First-principles data

GGA-PBEsol run on otavite (CdCO3) (R-3c), neutral C vacancy, 30-atom cell finished: mean outward shift of the defect site's first shell of neighbours = -0.481 Å, largest shift of a host atom = 1.161 Å
GGA-PBEsol run on In2PAs (I-42d), neutral P-on-As antisite, 32-atom cell finished: mean outward shift of the defect site's first shell of neighbours = -0.060 Å, largest shift of a host atom = 0.061 Å
GGA-PBEsol run on Co2 Ni1 Ru1 Si8 (Fmmm), neutral silicon vacancy (VSi), 24-atom host supercell finished: mean outward shift of the defect site's first shell of neighbours = -0.015 Å, largest shift of a host atom = 0.191 Å
GGA-PBE run on δ′-dititanium nitride (I4_1/amd), neutral nitrogen vacancy (VN), 30-atom host supercell finished: mean outward shift of the defect site's first shell of neighbours = 0.022 Å, largest shift of a host atom = 0.075 Å
GGA-PBEsol run on Ga3 In3 Lu1 Mg1 (P-4m2), neutral magnesium on the lutetium site (MgLu), 32-atom host supercell finished: mean outward shift of the defect site's first shell of neighbours = -0.032 Å, largest shift of a host atom = 0.056 Å
GGA-PBEsol run on Cu1 Mg1 P1 (Pnma), neutral phosphorus vacancy (VP), 24-atom host supercell finished: mean outward shift of the defect site's first shell of neighbours = -0.042 Å, largest shift of a host atom = 0.212 Å
GGA-PBEsol run on TiNiSi4 (R-3m), neutral Si vacancy (7-fold site), 24-atom cell finished: mean outward shift of the defect site's first shell of neighbours = -0.011 Å, largest shift of a host atom = 0.089 Å
r²SCAN run on Ag10 Cu2 Sb1 Sn3 (Pm), neutral silver vacancy (VAg) (site 6 of 10), 32-atom host supercell finished: mean outward shift of the defect site's first shell of neighbours = -0.040 Å, largest shift of a host atom = 0.119 Å
PBE+D3(BJ) run on S2 Se2 Ta1 W1 (P-6m2), neutral sulfur on the selenium site (SSe), 24-atom host supercell finished: mean outward shift of the defect site's first shell of neighbours = -0.021 Å, largest shift of a host atom = 0.021 Å
GGA-PBEsol run on Sr11In3Al4 (Fm-3m), neutral Sr vacancy (14-fold site), 36-atom cell finished: mean outward shift of the defect site's first shell of neighbours = 0.019 Å, largest shift of a host atom = 0.207 Å
GGA-PBEsol run on Nb1 Sc1 Si2 Te8 (Cm), neutral silicon vacancy (VSi) (next to 1 Nb and 3 Te), 36-atom host supercell finished: mean outward shift of the defect site's first shell of neighbours = 0.023 Å, largest shift of a host atom = 0.186 Å
GGA-PBEsol run on VW4Ge3Si7 (Cm), neutral Si vacancy (site 3 of 7), 30-atom cell finished: mean outward shift of the defect site's first shell of neighbours = -0.023 Å, largest shift of a host atom = 0.134 Å
GGA-PBE run on cubic SrTiO3 (Pm-3m), neutral Sr vacancy, 40-atom cell finished: mean outward shift of the defect site's first shell of neighbours = 0.076 Å, largest shift of a host atom = 0.076 Å
GGA-PBEsol run on SiGeO4 (P1), neutral Si vacancy (site 2 of 2), 24-atom cell finished: mean outward shift of the defect site's first shell of neighbours = -0.251 Å, largest shift of a host atom = 0.382 Å
GGA-PBE run on Co6 Mo1 Ti1 (P-6m2), neutral cobalt vacancy (VCo) (site 1 of 2), 24-atom host supercell finished: mean outward shift of the defect site's first shell of neighbours = -0.021 Å, largest shift of a host atom = 0.114 Å
GGA-PBE run on Ba5Al5Pb (P-6m2), neutral Al vacancy (4-fold site), 33-atom cell finished: mean outward shift of the defect site's first shell of neighbours = -0.064 Å, largest shift of a host atom = 0.431 Å